Task: estimate the r2SCAN meta-GGA result for a Zn atom (bonded to 4 O; 3.56 Å from the defect) at interstitial H (charge -1; as H on metal; nearest metals Ga at 1.5 Å, Ga at 2.5 Å, Ga at 2.6 Å, Zn at 3.2 Å and Ga at 3.4 Å) in low-density amorphous InGaZnO4 (5.53 g/cm³) (remark: not checked against measurements; a learned potential made the glass; usually not the lowest form at this charge; includes a lasting rearrangement of the glass; without the cell's charged background, about 0.2 eV higher per unit of positive charge; with the core hole its sign may differ).
Answer: initial-state Zn 1s core-level binding energy shift relative to the Zn average in the defect-free film -0.25 eV and initial-state ΔBE(Zn 1s) vs. the same atom without the defect -0.29 eV

Q: What does ωB97M-V//ωB97X-D3(BJ) give for the reaction SbCl3(PH3)(g) + e⁻ → SbCl2(PH3)⁺(g) + Cl⁻(g) + e⁻ (remark: not checked against measurements)?
A: The 0 K thermochemical threshold energy is 6.62 eV.

Q: What does r2SCAN meta-GGA give for O interstitial in amorphous In-Ga-Zn-O (In:Ga:Zn = 1:3:2) (site with a peroxide configuration at q = 0, O–Ga = 1.87 Å and O–Zn = 2.03 Å on one O, O–Zn = 2.13 Å and O–In = 2.20 Å on the other) (remark: a learned potential made the glass; not checked against measurements, and a related check on crystals missed; a single hole may be bound too weakly; one site in one model)?
A: The E_CBM - E(−2/−1) is 1.12 eV and the E(−2/−1) - E_VBM is 0.51 eV.

Q: What does r2SCAN meta-GGA give for an In atom (bonded to 5 O; 3.80 Å from the defect) at an O vacancy (charge 0; the missing O was bonded to 1 In, 1 Ga and 2 Zn; nearest metals Ga at 1.6 Å, In at 1.7 Å, Zn at 2.4 Å, Zn at 2.5 Å and Zn at 3.5 Å) in amorphous phase of In-Ga-Zn-O with 4:1:1 cation stoichiometry (remark: not checked against measurements; a learned potential made the glass; with the core hole its sign may differ)?
A: The initial-state In 1s core-level binding energy shift relative to the In average in the defect-free film is 0.10 eV and the initial-state ΔBE(In 1s) vs. the same atom without the defect is 0.01 eV.

Q: What does r2SCAN+rVV10 give for tricarbonyl(trimethylenemethane)ruthenium adsorbed on a full inhibitor layer of acetic acid (bound by AcOH + OH* → C2H3O2* + H2O; 4.1 per nm²) on amorphous TiO2 with 4.1×10¹⁴ OH/cm² (supercell area of 1.46 nm²) (remark: one patch of a glass that a learned potential made)?
A: The d_min(O_molecule–Ti_surface) is 3.41 Å, the z(Ru, precursor) − z(top heavy atom, undisturbed layer) is -0.1 Å and the q_Bader of the adsorbed molecule is 0.00 e.

Task: estimate the r2SCAN on r2SCAN+rVV10 geometries result for niobium-doped 2H-MoS2 (P63/mmc) at a doping level of 3.7×10²⁰ atoms/cm³ (2% Mo-site substitution) (layered bulk crystal, periodically repeated neutral dopants, lattice parameters fixed at the undoped r2SCAN+rVV10 values) (remark: the same calculation in HSE06 missed its lab check).
Answer: rigid-band optical mass change on switching on spin-orbit coupling (undoped host at the same hole concentration) 0.0 %

Q: What does LAK give for rhodium monotelluride [P63/mmc, No. 194] (remark: not checked against measurements)?
A: The ballistic-limit conductance per cross-sectional area, current crossing the (0001) plane is 0.902 ×10¹⁵ S/m², the ballistic-limit conductance per cross-sectional area, current crossing the (10-10) plane is 0.627 ×10¹⁵ S/m², the ballistic-limit conductance per cross-sectional area, current crossing the (11-20) plane is 0.642 ×10¹⁵ S/m², the ballistic-limit conductance per cross-sectional area, current crossing the (10-11) plane is 0.690 ×10¹⁵ S/m² and the average Sharvin conductance per unit area over all plane orientations is 0.708 ×10¹⁵ S/m².

Task: estimate the DD-r2SCAN result for a vacancy of N in wurtzite AlN [P63mc] (net spin 1 μB at charge 0 and 0 μB at charge -1) (remark: the spin is unsure).
Answer: ΔQ (0/-1) 1.49 amu^½ Å and largest atomic displacement between the 0 and -1 charge states 0.11 Å

Q: What does r2SCAN ΔSCF on HSE06 geometries give for an O atom (bonded to 3 Al at 1.77 to 1.84 Å; 4.7 Å into the amorphous Al2O3 from the interface) in a stack of amorphous Al2O3 on amorphous In3GaZn2O8 (remark: atoms' shifts narrowly missed their lab check; one small model of the interface; includes this model's interface dipole)?
A: The O 1s binding energy shift relative to the average inside the amorphous In3GaZn2O8 is 1.44 eV.

Task: estimate the DFT (PBEsol) result for perovskite SrTiO3 with 1 Ba for Sr in 4 formula units ((110) film clamped to the lattice of SrRuO3, space group Pm, pseudocubic axes a ≤ b, single domain at 0 K and fixed strain) (remark: the same calculation in r2SCAN+rVV10 missed its lab check; functionals give different space groups; for one orientation of the dopants; seems to include a switch that may be irreversible; the cell is polar, so this may be a frozen ferroelectric's response; r2SCAN+rVV10 missed a lab check of how strain shifts anatase's soft mode; omits the quantum motion that keeps real SrTiO3 non-polar).
Answer: electric-field-induced polarisation at 1 MV/cm along the softer of the two film-normal directions 53.48 μC cm⁻² and capacitive energy density at 1 MV/cm (E ⊥ film plane, softer bias direction) 2.73 J/cm³

Q: What does DFT (PBEsol) give for Gd/F co-doped ZrO2 (antipolar o-phase, Pbca, 6.25% Gd on cation sites, 3.12% F on anion sites) (relaxed lattice parameters and positions (zero stress), one Zr30Gd2O62F2 SQS, no configurational averaging) (remark: not checked against measurements; 4f levels left out)?
A: The calculated energy gap (counting any defect levels) is 3.79 eV.

Q: What does B3LYP-D4/C-PCM give for the intermediate in the aqueous cleavage of the Ge-F bond of [GeF5-F]²⁻ by OH⁻ (3 further explicit waters, etchant at 1 mol/L, dissociative path; at this point: with the bond broken and nothing in its place) (remark: continuum solvation is poor at so high a charge)?
A: The Ge–F distance to the leaving group is 4.551 Å.

Q: What does CCSD(T)//PBE0-D3(BJ) give for the gas-phase reaction SeCl(NH2) → SeCl + NH2 (remark: not checked against measurements)?
A: The BDE at 298 K is 253.8 kJ mol⁻¹.

Task: estimate the rev-vdW-DF2 result for W-substitutional Zr in freestanding ML 2H-WSe2 (remark: such values missed their lab check).
Answer: E(0/+1) - E_VBM -0.23 eV, E_CBM - E(0/+1) 1.83 eV, charge-state transition energy E(+1/0) on the absolute vacuum scale -5.54 eV, E(−1/0) - E_VBM 0.52 eV, E_CBM - E(−1/0) 1.08 eV and charge-state transition energy E(0/-1) on the absolute vacuum scale -4.80 eV

Q: What does RPBE//rev-vdW-DF2 give for the elementary step MoOCl4* → MoOCl3* + Cl* on H-covered Mo(321) with 10.8 preadsorbed H atoms per nm² (A = 1.11 nm²) (remark: it may split as it lands; the top lies below the separated reactants or products)?
A: The activation energy (Ea) relative to the adsorbed reactant state is -0.07 eV.

Q: What does G0W0 from r2SCAN + r2SCAN relaxation energies give for the Br_Si defect in diamond cubic elemental silicon [Fd-3m, No. 227] (remark: not converged with the cell's size; not checked against measurements)?
A: The E(0/+1) - E_VBM is 0.99 eV.

Q: What does transition-state theory on optB88-vdW//r2SCAN+rVV10 give for MoO2Cl2 adsorbed on a full inhibitor layer of aniline (bound by aniline → C6H6N* + ½ H2; 1.9 per nm²), less one molecule per cell, on clean Ru(0001) (supercell area of 1.57 nm²) (remark: not checked against measurements; with estimated vibrations)?
A: The Arrhenius parameter Ea of molecular desorption at 400 °C is 2.47 eV, the log10 of the molecular desorption rate constant in s⁻¹ at 250 °C is -6.5, the log10 of the molecular desorption rate constant in s⁻¹ at 400 °C is -1.1 and the log10 of the molecular desorption rate constant in s⁻¹ at 550 °C is 2.2.

Q: What does r2SCAN+rVV10 give for the etch step (*O)3SiF + HF(g) + iPrOH(g) → (*O)2SiF2 + *OH + CH3(CH(CH3)(OH))(g) (HF breaking the Si-O back bond, with iPrOH as the proton's relay) on SiO2(101) surface in the α-cristobalite phase with a silanol number of 4.9 OH/nm² (single silanols) (in-plane cell area of 1.63 nm²) (remark: not checked against measurements; a better way to the gas may need less)?
A: The desorption energy E_des of the volatile product is 0.77 eV.

Task: estimate the HSE06 (partly with r2SCAN force constants) + T-matrix and Boltzmann transport result for the Sn_Zn defect in zinc-blende ZnSe (q = +2, defect density 1×10²⁰ cm⁻³, RTA at 300 K, without phonon-carrier scattering) (remark: the same calculation in r2SCAN missed its lab check on dopants that give free carriers; the defect's scattering is probably a little low; the change in the bonds probably reaches beyond the atoms calculated).
Answer: vibrational frequency below which modes carry 50% of the phonon heat flux 1.3 THz and phonon MFP Λ at κ_cum/κL = 50% 120 nm

Task: estimate the r2SCAN meta-GGA result for the B_Ga–V_Ga center in wurtzite gallium mononitride (charge -3, C1 symmetry, atom: the defect's B, with 4 N as neighbours) (remark: the defect has a further local mode, which wasn't calculated; further local modes may be missing).
Answer: ωE (stiffest axis, all other atoms clamped) 768 cm⁻¹, single-atom vibrational frequency along the axis of intermediate stiffness with all other atoms frozen 571 cm⁻¹ and Einstein wavenumber along the softest principal axis (all other atoms fixed) 532 cm⁻¹

Task: estimate the PBE0-D3(BJ)//ωB97X-D3(BJ) result for the product complex of the gas-phase reaction Hf(CH3O)3Cp + HOSiH2OSiH2OH → Hf(OSiH2OSiH2OH)(CH3O)2Cp + CH3OH (singlet; second reactant: a molecular model of a pair of neighbouring silanols; surface modeled: silica) (remark: not checked against measurements).
Answer: H(298 K) − ΣH(free reactants, 298 K) -88.3 kJ mol⁻¹

Q: What does B3LYP-D4/C-PCM give for the fourth transition state in the aqueous cleavage of the Si-O bond of Si(NH2)3-OSiH3 (a cluster model of silicon oxynitride) by acid hydrolysis with H3O⁺ (3 further explicit waters, etchant at 1 mol/L, associative path; at this point: 2 H transfers)?
A: The Si–O distance to the leaving group is 1.922 Å and the imaginary frequency (absolute value) is 790 cm⁻¹.

Task: estimate the r2SCAN meta-GGA result for the Lu_i defect in lutetium monosilicide [Cmcm, No. 63] (remark: this method missed its lab check on diffusion in compounds; its lowest form is Lu on Si's site plus Si interstitial).
Answer: migration energy along a 0.99 eV, Ea for diffusion ∥ a, including the formation energy, stoichiometric material at 300 °C 7.65 eV, diffusion barrier along [100] with the lowest metastable state along the pathway as the energy zero 0.87 eV, migration energy along the b axis 1.73 eV, total diffusion barrier along the b axis including defect formation, at stoichiometry and 300 °C 8.40 eV and Em (∥ b) from the lowest metastable minimum on the path 1.62 eV

Task: estimate the r2SCAN+rVV10 result for SiMe3(OEt) adsorbed on hydroxylated α-Al2O3(0001), with 15.3 bridging OH per nm² (adsorbed as the whole molecule, 0.73 per square nanometre).
Answer: shortest H···O hydrogen-bond distance (surface O-H donor) 1.94 Å, largest-magnitude change in Si-O bond length on adsorption (signed) 0.014 Å, largest-magnitude change in C-O bond length on adsorption (signed) 0.014 Å and largest-magnitude change in Si-C bond length on adsorption (signed) -0.013 Å

Task: estimate the r2SCAN+rVV10 result for AlMe3 adsorbed on bare WC(0001), ending in W (adsorbed as the whole molecule, 1.14 per square nanometre) (remark: this method missed its lab check; counts from the monomer, though the vapour can be largely dimers; at best metastable, as a reacted form is lower in r2SCAN+rVV10).
Answer: binding energy to the surface (negative if bound) -2.36 eV

Q: What does LAK on r2SCAN geometries give for an O atom (neighbours Ga at 1.86 Å (which has 4 O), Zn at 2.00 Å (4 O), In at 2.23 Å (5 O); H at 2.20 Å; 2.2 Å from the defect) at interstitial H (charge 0; as H on metal; nearest metals Zn at 1.7 Å, Zn at 1.9 Å, In at 2.7 Å, Ga at 3.1 Å and In at 3.3 Å) in amorphous In-Ga-Zn oxide (In:Ga:Zn = 3:1:2) (remark: a learned potential made the glass; the structure isn't a minimum in HSE06; this form is never the stable one in HSE06)?
A: The isotropic hyperfine interaction constant of the ¹⁷O nucleus is -82.0 MHz, the ¹⁷O hyperfine tensor eigenvalue closest to zero is -49.0 MHz, the ¹⁷O hyperfine principal value (intermediate in magnitude) is -50.0 MHz and the ¹⁷O hyperfine principal value (largest in magnitude) is -146 MHz.

Q: What does HSE06 hybrid DFT give for Y on In's site in bixbyite In2O3 [Ia-3] (charge +1, spin 1/2, on the In site with 6 O at a mean 2.19 Å, about C2 symmetry, nucleus: In with 6 O at 2.15 to 2.18 Å, 2.15 Å from the atom with the most spin)?
A: The e²Qq/h of ¹¹⁵In is -79.5 MHz, the asymmetry parameter of the electric-field-gradient (EFG) tensor is 0.56, the spin-up minus spin-down electron count in the atom's Voronoi cell is -0.013 electrons, the net s-electron spin within the atom's projector augmented-wave sphere is -0.010 electrons, the local p-channel spin population (PAW-sphere projection) is -0.011 electrons and the d-orbital spin population in the atom's PAW sphere is 0.003 electrons.

Q: What does r2SCAN-D4//rev-vdW-DF2 give for solid Ga(iPr-guan)2(NMe2) (molecular crystal, space group P21/c, 4 formula units per primitive cell) (remark: the same calculation in rev-vdW-DF2 missed its lab check on differences between like compounds)?
A: The static energy of sublimation ΔE_sub, phonons and molecular vibrations excluded is 115.6 kJ mol⁻¹, the Δ_subH at 298 K (approximated by static Δ_subE − 2RT) is 110.6 kJ mol⁻¹ and the D4 dispersion correction to the static sublimation energy is 83.1 kJ mol⁻¹.

Q: What does HSE06 on r2SCAN geometries give for β-Ga2O3 (space group C2/m) doped with 1.6×10²¹ cm⁻³ W (4.17% substitution on the Ga sublattice) (periodic supercell, dopant charge state q = 0, site next to 6 O, undoped r2SCAN cell parameters, site point group m, SOC not included) (remark: this method missed its lab check; other states lie between the host-like edges)?
A: The calculated ΔEg on doping (host-like band edges) is 0.150 eV.

Task: estimate the r2SCAN on HSE06 geometries result for the P_Si–H_i center in sinoite (disilicon dinitride oxide) (charge +1, spin 1/2, about C1 symmetry, nucleus: O with 1 P at 1.55 Å and 1 Si at 1.68 Å, 2.4 Å from the atom with the most spin) (remark: this charge is never the stable one).
Answer: e²qQ/h for ¹⁷O -7.51 MHz and spin-up minus spin-down electron count in the atom's Voronoi cell 0.025 electrons

Q: What does r2SCAN ΔSCF on r2SCAN+rVV10 geometries give for a Hf atom (in C9H24HfN3; bonded to 3 N, and to 3 O of the surface) of the adsorbed product of the step O-H* + Hf(NEtMe)4 → O-Hf(NEtMe)3* + HNEtMe on hydroxylated monoclinic HfO2(001) surface (7.6 bridging OH/nm²) (coverage 0.95 × 10¹⁴ cm⁻²) (remark: not checked against measurements; the product may have lower forms; less sure for a transition metal in a compound)?
A: The chemical shift of the Hf 4f7/2 binding energy relative to hafnium bonded to 4 nitrogen atoms in gaseous tetrakis(ethylmethylamido)hafnium is 0.51 eV, the initial-state part of the Hf 4f7/2 shift (relative to Hf bonded to 4 N in gaseous Hf(NEtMe)4) is 1.33 eV and the final-state (screening) part of the Hf 4f7/2 shift (relative to Hf bonded to 4 N in gaseous Hf(NEtMe)4) is -0.82 eV.

Task: estimate the r2SCAN+rVV10//rev-vdW-DF2 result for the (111) surface of ZrSi2 [Cmcm] (outer planes as cut: Si/Zr/Zr/Si at depths of 0.0/0.1/0.9/1.0 Å, axes: 3.7 × 14.8 × 3.7 Å) (remark: not checked against measurements).
Answer: surface energy γ (at mid-range chemical potentials) 1.95 J m⁻²